Calculated properties

When YScGa2N4 (P4mm) (on the lattice of YScIn2N4) is calculated with r2SCAN, the hole mass (harmonic mean over directions) is 0.329 m_e.